Computed values

According to r2SCAN meta-GGA, CuPt3O4 (space group #47) (remark: the magnetic order is undecided) has a net spin moment of 0.00 μB per atom. At the r2SCAN meta-GGA level, Ba4Zn2O (space group #139) shows a net spin moment of 0.00 μB per atom. At the r2SCAN meta-GGA level, LiZn2VMoO8 (space group #146) shows a net spin moment of 0.00 μB per atom. At the r2SCAN meta-GGA level, Hf5ZrZn6 (space group #65) shows a net spin moment of 0.00 μB per atom. According to r2SCAN meta-GGA, Ni20GaSn2B6 (space group #225) has a net spin moment of 0.00 μB per atom. At the r2SCAN+rVV10 level, Sc3TaC3 (space group #12) (remark: the magnetic order is undecided) shows a net spin moment of 0.07 μB per atom. At the r2SCAN meta-GGA level, Ca3La2Sb3O14 (space group #12) (remark: the magnetic order is undecided) shows a net spin moment of 0.05 μB per atom. According to r2SCAN+rVV10, (H3O)HgF3 (space group #148) has a net spin moment of 0.00 μB per atom. At the r2SCAN+rVV10 level, CsCuSnS3 (space group #119) shows a net spin moment of 0.00 μB per atom. At the r2SCAN meta-GGA level, BePtBr6 (space group #20) shows a net spin moment of 0.00 μB per atom. At the r2SCAN meta-GGA level, YSc15SnSi15O56 (space group #167) shows a net spin moment of 0.00 μB per atom. According to r2SCAN+rVV10, Ba4Pt2HfTiO12 (space group #166) has a net spin moment of 0.00 μB per atom. At the r2SCAN+rVV10 level, CsSc3Te5 (space group #12) shows a net spin moment of 0.00 μB per atom. At the r2SCAN meta-GGA level, K2Sc6Se6S3 (space group #162) shows a net spin moment of 0.00 μB per atom. According to r2SCAN+rVV10, RbNaTl6Sr12O16 (space group P3m1) has a net spin moment of 0.00 μB per atom. At the r2SCAN meta-GGA level, Gd3Mg2Si3O11N (space group #22) (remark: the magnetic order is undecided) shows a net spin moment of 0.17 μB per atom. According to r2SCAN meta-GGA, Ta6IrGa3 (space group #38) has a net spin moment of 0.00 μB per atom. At the r2SCAN+rVV10 level, Hf6Ge7Se7 (space group #139) shows a net spin moment of 0.00 μB per atom. At the r2SCAN+rVV10 level, Ga2Se3 (space group #156) shows a net spin moment of 0.00 μB per atom. At the r2SCAN+U level, Co15Cr(TeO3)8F16 (space group #1) shows a net spin moment of 0.02 μB per atom. According to r2SCAN meta-GGA, Mg3BeGa5 (space group #150) has a net spin moment of 0.00 μB per atom. At the r2SCAN meta-GGA level, SrCu2MnN2 (space group P4/nmm) shows a net spin moment of 0.00 μB per atom. At the r2SCAN+rVV10 level, ZnSb2O4 (space group #135) shows a net spin moment of 0.00 μB per atom. According to r2SCAN meta-GGA, SiTe2 (space group #82) has a net spin moment of 0.00 μB per atom.